Relaxed structures from a DFT study of B on C's site next to Be on Si's site in SiC (P63mc)

They can include metastable forms and reference structures, such as a clean host or a free molecule. Learned potentials proposed many of the starting structures, and made any amorphous part.

A periodic cell (BBeC199Si199, charge -2, net moment 1 μB), relaxed in DD-r2SCAN (15.1% exact exchange):
400
Lattice="15.3472 0 0 -7.6736 13.291 0 0 0 20.0951" pbc="T T T"
Si 3.061 0.009 0.009
Si 6.137 0.004 0.003
Si 9.209 0.004 0.003
Si 12.285 0.009 0.009
Si -1.529 2.652 0.04
Si 1.529 2.652 0.04
Si 4.598 2.661 0.005
Si 7.673 2.661 0.002
Si 10.748 2.661 0.006
Si -0.001 5.305 0.007
Si 3.069 5.311 0.005
Si 6.138 5.318 0.001
Si 9.208 5.318 0.002
Si 12.277 5.311 0.005
Si -4.606 7.976 0.003
Si -1.536 7.971 0.003
Si 1.534 7.971 0.003
Si 4.605 7.976 0.003
Si 7.673 7.981 0.003
Si -6.145 10.645 0.009
Si -3.073 10.636 0.004
Si -0.001 10.633 0.003
Si 3.072 10.636 0.004
Si 6.144 10.645 0.009
C 3.111 0.002 1.888
C 6.15 -0.001 1.885
C 9.196 0 1.885
C 12.235 0.002 1.888
C 1.552 2.666 1.881
C 4.61 2.657 1.886
C 7.673 2.659 1.885
C 10.736 2.657 1.887
C 13.794 2.666 1.881
C -3.072 5.322 1.885
C -0.001 5.312 1.884
C 3.071 5.322 1.885
C 6.139 5.319 1.884
C 9.207 5.319 1.885
C -4.6 7.97 1.885
C -1.533 7.972 1.885
C 1.532 7.972 1.885
C 4.599 7.97 1.885
C 7.673 7.979 1.887
C -6.123 10.618 1.889
C -3.064 10.631 1.887
C -0.001 10.631 1.886
C 3.063 10.631 1.887
C 6.122 10.618 1.889
B 7.673 13.257 1.877
Si 3.037 1.781 2.505
Si 6.136 1.774 2.51
Si 9.21 1.774 2.51
Si 12.309 1.781 2.505
Si -1.534 4.393 2.501
Si 1.533 4.393 2.5
Si 4.599 4.427 2.508
Si 7.673 4.431 2.51
Si 10.747 4.427 2.508
Si -3.068 7.081 2.511
Si -0.001 7.074 2.51
Si 3.067 7.081 2.511
Si 6.138 7.091 2.511
Si 9.208 7.091 2.51
Si -4.602 9.742 2.512
Si -1.535 9.743 2.512
Si 1.534 9.743 2.512
Si 4.601 9.742 2.512
Si 7.673 9.763 2.513
Si -6.103 12.417 2.537
Si -3.059 12.411 2.512
Si 0 12.406 2.512
Si 3.059 12.411 2.512
Si 6.102 12.417 2.537
Be 0 1.965 2.583
C -0.001 1.776 4.424
C 3.07 1.769 4.406
C 6.139 1.771 4.404
C 9.207 1.772 4.404
C 12.276 1.769 4.406
C -1.537 4.426 4.401
C 1.536 4.426 4.401
C 4.604 4.429 4.402
C 7.673 4.43 4.403
C 10.742 4.429 4.402
C -3.069 7.085 4.404
C 0 7.085 4.403
C 3.068 7.085 4.404
C 6.139 7.089 4.403
C 9.208 7.089 4.403
C -4.601 9.742 4.406
C -1.534 9.743 4.404
C 1.533 9.744 4.404
C 4.6 9.742 4.406
C 7.673 9.751 4.408
C -6.116 12.394 4.435
C -3.063 12.403 4.406
C 0 12.403 4.405
C 3.062 12.403 4.406
C 6.115 12.394 4.435
Si -0.001 0.026 4.983
Si 3.071 0.001 5.027
Si 6.138 0 5.022
Si 9.208 0 5.022
Si 12.276 0.001 5.027
Si -1.508 2.637 5.004
Si 1.507 2.637 5.004
Si 4.595 2.653 5.017
Si 7.673 2.657 5.02
Si 10.752 2.653 5.017
Si -3.062 5.307 5.017
Si 0 5.303 5.012
Si 3.061 5.307 5.016
Si 6.136 5.315 5.019
Si 9.21 5.315 5.019
Si -4.602 7.973 5.021
Si -1.534 7.969 5.019
Si 1.533 7.969 5.019
Si 4.601 7.973 5.021
Si 7.673 7.98 5.02
Si -6.135 10.638 5.028
Si -3.069 10.633 5.02
Si 0 10.631 5.021
Si 3.068 10.633 5.02
Si 6.134 10.638 5.028
C 3.075 0.001 6.917
C 6.14 0 6.91
C 9.207 0 6.91
C 12.271 0.001 6.917
C 1.541 2.66 6.913
C 4.606 2.658 6.909
C 7.673 2.659 6.908
C 10.741 2.659 6.909
C 13.806 2.659 6.913
C -0.001 5.314 6.906
C 3.07 5.315 6.908
C 6.139 5.316 6.908
C 9.208 5.316 6.908
C 12.276 5.315 6.908
C -1.535 7.973 6.908
C 1.534 7.973 6.908
C 4.604 7.972 6.909
C 7.673 7.973 6.909
C 10.743 7.972 6.909
C -3.069 10.631 6.909
C 0 10.632 6.909
C 3.068 10.631 6.909
C 6.137 10.627 6.917
C 9.209 10.627 6.917
C 7.673 13.285 6.905
Si 1.529 0.886 7.527
Si 4.603 0.887 7.536
Si 7.673 0.886 7.534
Si 10.743 0.888 7.536
Si 13.817 0.886 7.528
Si -0.001 3.536 7.528
Si 3.066 3.54 7.532
Si 6.137 3.543 7.533
Si 9.209 3.543 7.533
Si 12.281 3.54 7.533
Si -1.534 6.197 7.531
Si 1.533 6.197 7.53
Si 4.602 6.2 7.533
Si 7.673 6.202 7.533
Si 10.745 6.2 7.533
Si -3.07 8.859 7.533
Si -0.001 8.858 7.533
Si 3.069 8.859 7.533
Si 6.138 8.86 7.536
Si 9.208 8.86 7.536
Si -4.606 11.52 7.535
Si -1.536 11.519 7.534
Si 1.535 11.519 7.534
Si 4.605 11.52 7.535
Si 7.673 11.523 7.531
C 1.534 0.885 9.427
C 4.605 0.887 9.429
C 7.673 0.887 9.427
C 10.741 0.887 9.43
C 13.812 0.885 9.427
C -0.001 3.544 9.426
C 3.071 3.545 9.428
C 6.139 3.545 9.427
C 9.207 3.545 9.427
C 12.275 3.545 9.429
C -1.536 6.202 9.425
C 1.534 6.202 9.425
C 4.604 6.202 9.426
C 7.673 6.202 9.426
C 10.742 6.202 9.426
C -3.07 8.86 9.427
C -0.001 8.86 9.426
C 3.069 8.86 9.426
C 6.138 8.858 9.429
C 9.208 8.858 9.429
C -4.604 11.518 9.428
C -1.535 11.519 9.427
C 1.534 11.519 9.427
C 4.603 11.518 9.429
C 7.673 11.517 9.428
Si -0.001 0 10.043
Si 3.068 0.001 10.044
Si 6.138 0.001 10.046
Si 9.208 0.001 10.046
Si 12.278 0.001 10.044
Si -1.535 2.658 10.043
Si 1.534 2.658 10.042
Si 4.604 2.659 10.046
Si 7.673 2.659 10.046
Si 10.742 2.659 10.047
Si -3.07 5.315 10.045
Si -0.001 5.314 10.043
Si 3.069 5.315 10.045
Si 6.138 5.316 10.046
Si 9.208 5.316 10.046
Si -4.605 7.973 10.046
Si -1.535 7.973 10.045
Si 1.534 7.973 10.045
Si 4.604 7.973 10.046
Si 7.673 7.974 10.047
Si -3.07 10.633 10.046
Si -0.001 10.633 10.046
Si 3.069 10.633 10.046
Si 6.139 10.633 10.045
Si 9.207 10.633 10.045
C -0.001 0 11.929
C 3.07 0 11.93
C 6.139 0 11.931
C 9.207 0 11.931
C 12.276 0 11.93
C -1.536 2.659 11.929
C 1.534 2.659 11.929
C 4.604 2.659 11.932
C 7.673 2.659 11.931
C 10.741 2.659 11.932
C -3.07 5.318 11.931
C -0.001 5.318 11.929
C 3.069 5.318 11.931
C 6.138 5.317 11.931
C 9.208 5.317 11.931
C -4.604 7.975 11.931
C -1.535 7.975 11.931
C 1.534 7.975 11.931
C 4.603 7.975 11.931
C 7.673 7.974 11.932
C -6.139 10.633 11.931
C -3.069 10.633 11.931
C -0.001 10.633 11.931
C 3.068 10.633 11.931
C 6.138 10.633 11.931
Si -0.001 1.773 12.558
Si 3.068 1.773 12.559
Si 6.138 1.773 12.56
Si 9.208 1.773 12.561
Si 12.277 1.773 12.559
Si -1.535 4.431 12.558
Si 1.534 4.431 12.558
Si 4.603 4.431 12.56
Si 7.673 4.431 12.561
Si 10.743 4.431 12.561
Si -3.07 7.089 12.56
Si -0.001 7.088 12.56
Si 3.069 7.089 12.56
Si 6.138 7.089 12.561
Si 9.208 7.089 12.561
Si -4.605 9.747 12.559
Si -1.535 9.747 12.56
Si 1.534 9.747 12.56
Si 4.603 9.747 12.56
Si 7.673 9.748 12.56
Si -6.14 12.406 12.559
Si -3.07 12.405 12.559
Si -0.001 12.405 12.561
Si 3.069 12.405 12.559
Si 6.138 12.406 12.559
C -0.001 1.774 14.445
C 3.069 1.774 14.447
C 6.139 1.773 14.449
C 9.207 1.773 14.449
C 12.277 1.774 14.447
C -1.535 4.434 14.446
C 1.534 4.434 14.446
C 4.604 4.432 14.449
C 10.742 4.432 14.45
C -3.07 7.09 14.449
C -0.001 7.09 14.45
C 3.069 7.09 14.449
C -4.604 9.747 14.448
C -1.535 9.747 14.45
C 1.534 9.747 14.45
C 4.602 9.747 14.448
C 7.673 9.748 14.448
C -6.139 12.406 14.446
C -3.068 12.405 14.447
C -0.001 12.405 14.45
C 3.067 12.405 14.447
C 6.138 12.406 14.446
C 7.673 4.432 14.45
C 6.138 7.09 14.45
C 9.208 7.09 14.45
Si -0.001 0.003 15.072
Si 3.07 0.001 15.07
Si 6.138 0.001 15.073
Si 9.208 0.001 15.073
Si 12.276 0.001 15.07
Si -1.534 2.662 15.071
Si 1.533 2.662 15.07
Si 4.603 2.659 15.073
Si 7.673 2.659 15.074
Si 10.743 2.659 15.073
Si -3.069 5.318 15.073
Si -0.001 5.317 15.074
Si 3.068 5.318 15.073
Si 6.138 5.318 15.074
Si 9.208 5.318 15.074
Si -4.604 7.976 15.074
Si -1.535 7.975 15.074
Si 1.534 7.975 15.074
Si 4.603 7.977 15.074
Si 7.673 7.977 15.074
Si -6.138 10.635 15.071
Si -3.07 10.634 15.073
Si -0.001 10.634 15.074
Si 3.069 10.634 15.073
Si 6.137 10.635 15.071
C -0.001 0.004 16.947
C 3.073 0 16.946
C 12.273 0 16.946
C -1.536 2.665 16.944
C 1.535 2.665 16.944
C -6.137 10.634 16.948
C 6.136 10.634 16.948
C 6.139 0.001 16.954
C 9.207 0.001 16.954
C 4.604 2.66 16.952
C 7.673 2.66 16.955
C 10.742 2.66 16.952
C -3.07 5.319 16.953
C -0.001 5.318 16.954
C 3.069 5.319 16.953
C 6.139 5.318 16.955
C 9.208 5.318 16.955
C -4.605 7.977 16.955
C -1.535 7.976 16.956
C 1.534 7.976 16.956
C 4.604 7.977 16.955
C 7.673 7.978 16.955
C -3.07 10.634 16.955
C -0.001 10.634 16.956
C 3.069 10.634 16.955
Si 1.54 0.895 17.58
Si 4.602 0.888 17.588
Si 7.673 0.888 17.586
Si 10.744 0.888 17.588
Si 13.806 0.895 17.58
Si -0.001 3.542 17.594
Si 3.067 3.545 17.59
Si 6.137 3.545 17.587
Si 9.209 3.545 17.587
Si 12.279 3.545 17.59
Si -1.535 6.201 17.589
Si 1.533 6.201 17.588
Si 4.602 6.204 17.587
Si 7.673 6.206 17.587
Si 10.744 6.204 17.587
Si -3.07 8.862 17.588
Si -0.001 8.861 17.587
Si 3.069 8.863 17.588
Si 6.138 8.866 17.588
Si 9.208 8.866 17.588
Si -4.607 11.524 17.587
Si -1.536 11.521 17.587
Si 1.535 11.521 17.587
Si 4.605 11.524 17.587
Si 7.673 11.52 17.58
C 1.551 0.9 19.441
C 13.795 0.9 19.441
C 4.607 0.888 19.473
C 7.673 0.888 19.473
C 10.74 0.888 19.473
C 0 3.543 19.473
C 3.07 3.547 19.468
C 6.139 3.546 19.473
C 9.207 3.546 19.474
C 12.276 3.547 19.468
C -1.535 6.203 19.474
C 1.534 6.203 19.474
C 4.604 6.205 19.473
C 7.673 6.206 19.474
C 10.742 6.205 19.473
C -3.069 8.862 19.475
C -0.001 8.861 19.475
C 3.068 8.862 19.475
C 6.137 8.865 19.475
C 9.209 8.865 19.475
C -4.604 11.522 19.474
C -1.535 11.52 19.475
C 1.534 11.52 19.475
C 4.603 11.522 19.474
C 7.673 11.513 19.451
Si 0 0.027 20.071

A periodic cell (BBeC199Si199, charge -3), relaxed in DD-r2SCAN (15.1% exact exchange):
400
Lattice="15.3472 0 0 -7.6736 13.291 0 0 0 20.0951" pbc="T T T"
Si 0 0.014 0.044
Si 3.054 0.009 0.015
Si 6.135 0.004 0.004
Si 9.212 0.004 0.004
Si 12.293 0.009 0.015
Si 4.595 2.659 0.008
Si 7.673 2.66 0.003
Si 10.752 2.659 0.008
Si 0 5.302 0.012
Si 3.068 5.309 0.008
Si 6.137 5.316 0.002
Si 9.209 5.316 0.002
Si 12.278 5.309 0.008
Si -1.536 7.97 0.005
Si 1.535 7.97 0.005
Si 4.606 7.975 0.005
Si 7.673 7.979 0.003
Si 10.741 7.975 0.005
Si -3.076 10.637 0.006
Si 0 10.634 0.003
Si 3.076 10.637 0.006
Si 6.15 10.643 0.013
Si 9.197 10.643 0.013
Si -1.527 2.646 0.055
Si 1.526 2.646 0.055
B 0 0.044 1.914
C 3.101 -0.001 1.886
C 12.245 -0.001 1.886
C 1.567 2.693 1.882
C 4.611 2.656 1.887
C 7.673 2.658 1.885
C 10.736 2.656 1.887
C 13.779 2.693 1.882
C -3.073 5.331 1.887
C 0 5.319 1.886
C 3.073 5.331 1.887
C 6.139 5.317 1.885
C 9.208 5.317 1.885
C -4.598 7.969 1.886
C -1.534 7.975 1.886
C 1.533 7.975 1.886
C 4.598 7.969 1.886
C 7.673 7.973 1.886
C -6.118 10.605 1.888
C -3.065 10.631 1.887
C 0 10.632 1.886
C 3.064 10.631 1.887
C 6.117 10.605 1.888
C -1.526 13.29 1.885
C 1.525 13.29 1.885
Be 0 1.841 2.535
Si 3.022 1.782 2.5
Si 6.133 1.774 2.508
Si 9.214 1.774 2.508
Si 12.324 1.782 2.5
Si -1.534 4.394 2.5
Si 1.533 4.394 2.5
Si 4.596 4.426 2.506
Si 7.673 4.43 2.508
Si 10.751 4.426 2.506
Si -3.07 7.083 2.51
Si 0 7.076 2.509
Si 3.07 7.083 2.51
Si 6.138 7.09 2.508
Si 9.209 7.09 2.508
Si -4.607 9.743 2.509
Si -1.536 9.746 2.511
Si 1.536 9.746 2.511
Si 4.607 9.743 2.509
Si 7.673 9.763 2.506
Si -6.155 12.425 2.507
Si -3.072 12.414 2.508
Si 0 12.408 2.511
Si 3.071 12.414 2.508
Si 6.154 12.425 2.507
C 0 1.793 4.45
C 3.066 1.771 4.405
C 6.139 1.772 4.404
C 9.208 1.772 4.404
C 12.28 1.771 4.405
C -1.538 4.434 4.403
C 1.537 4.434 4.403
C 4.604 4.43 4.402
C 7.673 4.431 4.402
C 10.743 4.43 4.402
C -3.07 7.089 4.405
C 0 7.089 4.404
C 3.069 7.089 4.405
C 6.139 7.089 4.403
C 9.208 7.089 4.403
C -4.602 9.743 4.405
C -1.534 9.746 4.404
C 1.533 9.746 4.404
C 4.601 9.743 4.405
C 7.673 9.75 4.405
C -6.12 12.394 4.425
C -3.064 12.404 4.405
C 0 12.405 4.405
C 3.064 12.404 4.405
C 6.119 12.394 4.425
Si 0 0.038 4.961
Si 3.061 0.001 5.015
Si 6.136 0 5.018
Si 9.211 0 5.018
Si 12.286 0.001 5.015
Si -1.499 2.643 5
Si 1.499 2.643 5
Si 4.589 2.652 5.013
Si 7.673 2.656 5.017
Si 10.757 2.652 5.013
Si -3.061 5.309 5.015
Si 0 5.304 5.009
Si 3.06 5.309 5.015
Si 6.135 5.315 5.017
Si 9.212 5.315 5.017
Si -4.602 7.976 5.019
Si -1.534 7.972 5.018
Si 1.533 7.972 5.018
Si 4.602 7.976 5.019
Si 7.673 7.982 5.016
Si -6.137 10.646 5.019
Si -3.072 10.635 5.017
Si 0 10.633 5.019
Si 3.072 10.635 5.017
Si 6.136 10.646 5.019
C 3.073 0.002 6.913
C 6.139 0.001 6.909
C 9.207 0.001 6.909
C 12.273 0.002 6.913
C 1.544 2.664 6.917
C 4.606 2.66 6.908
C 7.673 2.659 6.908
C 10.741 2.66 6.908
C 13.802 2.664 6.917
C 0 5.316 6.907
C 3.071 5.317 6.909
C 6.139 5.317 6.907
C 9.208 5.317 6.907
C 12.275 5.317 6.909
C -1.535 7.974 6.908
C 1.535 7.974 6.908
C 4.605 7.974 6.909
C 7.673 7.973 6.908
C 10.742 7.974 6.909
C -3.07 10.633 6.909
C 0 10.633 6.908
C 3.069 10.633 6.909
C 6.138 10.627 6.914
C 9.208 10.627 6.914
C 7.673 13.285 6.903
Si 1.526 0.888 7.522
Si 4.6 0.888 7.532
Si 7.673 0.886 7.532
Si 10.747 0.888 7.532
Si 13.82 0.888 7.522
Si 0 3.536 7.525
Si 3.065 3.541 7.533
Si 6.136 3.543 7.53
Si 9.21 3.543 7.53
Si 12.281 3.541 7.533
Si -1.534 6.198 7.529
Si 1.533 6.198 7.529
Si 4.602 6.201 7.531
Si 7.673 6.203 7.53
Si 10.745 6.201 7.531
Si -3.07 8.861 7.531
Si 0 8.859 7.531
Si 3.07 8.861 7.531
Si 6.139 8.863 7.533
Si 9.207 8.863 7.533
Si -4.608 11.523 7.53
Si -1.536 11.52 7.531
Si 1.536 11.52 7.531
Si 4.607 11.523 7.53
Si 7.673 11.528 7.526
C 1.535 0.886 9.426
C 4.605 0.888 9.428
C 7.673 0.887 9.426
C 10.741 0.888 9.428
C 13.812 0.886 9.426
C 0 3.545 9.427
C 3.073 3.546 9.431
C 6.139 3.545 9.426
C 9.207 3.545 9.426
C 12.274 3.546 9.431
C -1.536 6.203 9.426
C 1.535 6.203 9.426
C 4.605 6.203 9.427
C 7.673 6.202 9.426
C 10.742 6.203 9.427
C -3.07 8.861 9.426
C 0 8.861 9.426
C 3.069 8.861 9.426
C 6.139 8.859 9.428
C 9.208 8.859 9.428
C -4.604 11.519 9.427
C -1.535 11.519 9.426
C 1.534 11.519 9.426
C 4.603 11.519 9.427
C 7.673 11.517 9.428
Si 0 0.001 10.041
Si 3.067 0.002 10.042
Si 6.138 0.001 10.045
Si 9.209 0.001 10.045
Si 12.28 0.002 10.042
Si -1.535 2.658 10.041
Si 1.534 2.658 10.041
Si 4.604 2.659 10.046
Si 7.673 2.659 10.044
Si 10.743 2.659 10.046
Si -3.07 5.316 10.045
Si 0 5.314 10.043
Si 3.07 5.316 10.045
Si 6.139 5.316 10.044
Si 9.208 5.316 10.044
Si -4.605 7.974 10.045
Si -1.535 7.973 10.044
Si 1.535 7.973 10.044
Si 4.605 7.974 10.045
Si 7.673 7.974 10.045
Si -6.141 10.634 10.043
Si -3.071 10.634 10.044
Si 0 10.633 10.044
Si 3.071 10.634 10.044
Si 6.14 10.634 10.043
C 0 0 11.929
C 3.07 0 11.93
C 6.139 0 11.931
C 9.207 0 11.931
C 12.277 0 11.93
C -1.535 2.659 11.929
C 1.535 2.659 11.929
C 4.605 2.659 11.932
C 7.673 2.658 11.931
C 10.742 2.659 11.932
C -3.07 5.318 11.931
C 0 5.318 11.93
C 3.069 5.318 11.931
C 6.139 5.317 11.931
C 9.208 5.317 11.931
C -4.604 7.974 11.931
C -1.535 7.975 11.931
C 1.534 7.975 11.931
C 4.603 7.974 11.931
C 7.673 7.974 11.931
C -6.139 10.632 11.93
C -3.069 10.633 11.93
C 0 10.633 11.931
C 3.068 10.633 11.93
C 6.138 10.632 11.93
Si 0 1.772 12.559
Si 3.068 1.772 12.56
Si 6.138 1.772 12.561
Si 9.208 1.772 12.561
Si 12.278 1.772 12.56
Si -1.534 4.43 12.56
Si 1.534 4.43 12.56
Si 4.603 4.43 12.561
Si 7.673 4.431 12.56
Si 10.743 4.43 12.561
Si -3.069 7.089 12.561
Si 0 7.088 12.561
Si 3.069 7.089 12.561
Si 6.138 7.089 12.561
Si 9.208 7.089 12.561
Si -4.604 9.747 12.559
Si -1.535 9.747 12.56
Si 1.535 9.747 12.56
Si 4.604 9.747 12.559
Si 7.673 9.748 12.56
Si -6.14 12.406 12.559
Si -3.07 12.405 12.559
Si 0 12.405 12.56
Si 3.07 12.405 12.559
Si 6.139 12.406 12.559
C 0 1.773 14.445
C 3.069 1.773 14.447
C 6.139 1.772 14.449
C 9.208 1.772 14.449
C 12.277 1.773 14.447
C -1.535 4.432 14.447
C 1.534 4.432 14.447
C 4.604 4.431 14.449
C 7.673 4.431 14.449
C 10.743 4.431 14.449
C -3.069 7.089 14.449
C 0 7.089 14.45
C 3.069 7.089 14.449
C 6.138 7.089 14.449
C 9.208 7.089 14.449
C -4.603 9.746 14.447
C -1.535 9.747 14.45
C 1.534 9.747 14.45
C 4.602 9.746 14.447
C 7.673 9.747 14.447
C -6.139 12.405 14.446
C -3.069 12.405 14.447
C 0 12.405 14.449
C 3.068 12.405 14.447
C 6.138 12.405 14.446
Si 0 0.002 15.077
Si 3.069 0 15.074
Si 6.138 0 15.075
Si 9.209 0 15.075
Si 12.278 0 15.074
Si -1.533 2.659 15.076
Si 1.533 2.659 15.076
Si 4.602 2.658 15.075
Si 7.673 2.658 15.075
Si 10.744 2.658 15.075
Si -3.068 5.316 15.075
Si 0 5.315 15.077
Si 3.068 5.316 15.075
Si 6.138 5.317 15.075
Si 9.209 5.317 15.075
Si -4.604 7.976 15.074
Si -1.535 7.974 15.075
Si 1.534 7.974 15.075
Si 4.603 7.976 15.074
Si 7.673 7.977 15.074
Si -6.138 10.634 15.073
Si -3.07 10.634 15.075
Si 0 10.633 15.075
Si 3.07 10.634 15.075
Si 6.137 10.634 15.073
C 0 0.001 16.948
C 3.071 -0.001 16.947
C 12.275 -0.001 16.947
C -1.535 2.662 16.947
C 1.534 2.662 16.947
C -6.136 10.632 16.946
C 6.135 10.632 16.946
C 6.139 0 16.954
C 9.208 0 16.954
C 4.604 2.658 16.952
C 7.673 2.659 16.954
C 10.743 2.658 16.952
C -3.07 5.318 16.952
C 0 5.316 16.955
C 3.069 5.318 16.952
C 6.139 5.317 16.954
C 9.208 5.317 16.954
C -4.604 7.975 16.954
C -1.535 7.975 16.956
C 1.534 7.975 16.956
C 4.604 7.975 16.954
C 7.673 7.976 16.953
C -3.07 10.633 16.955
C 0 10.633 16.956
C 3.069 10.633 16.955
Si 1.536 0.891 17.594
Si 4.6 0.886 17.591
Si 7.673 0.886 17.588
Si 10.747 0.886 17.591
Si 13.811 0.891 17.594
Si 0 3.538 17.602
Si 3.066 3.543 17.594
Si 6.136 3.543 17.589
Si 9.21 3.543 17.589
Si 12.281 3.543 17.594
Si -1.534 6.2 17.591
Si 1.533 6.2 17.591
Si 4.602 6.202 17.589
Si 7.673 6.204 17.588
Si 10.745 6.202 17.589
Si -3.07 8.862 17.589
Si 0 8.86 17.589
Si 3.07 8.862 17.589
Si 6.139 8.865 17.59
Si 9.208 8.865 17.59
Si -4.608 11.522 17.591
Si -1.536 11.52 17.589
Si 1.536 11.52 17.589
Si 4.608 11.522 17.591
Si 7.673 11.518 17.589
C 1.547 0.895 19.45
C 13.799 0.895 19.45
C 7.673 11.505 19.445
C 4.606 0.886 19.473
C 7.673 0.886 19.473
C 10.74 0.886 19.473
C 0 3.541 19.477
C 3.071 3.547 19.467
C 6.139 3.544 19.473
C 9.207 3.544 19.473
C 12.276 3.547 19.467
C -1.535 6.202 19.475
C 1.534 6.202 19.475
C 4.604 6.203 19.473
C 7.673 6.203 19.473
C 10.743 6.203 19.473
C -3.069 8.861 19.475
C 0 8.861 19.475
C 3.069 8.861 19.475
C 6.137 8.86 19.473
C 9.21 8.86 19.473
C -4.605 11.52 19.474
C -1.535 11.519 19.475
C 1.534 11.519 19.475
C 4.605 11.52 19.474
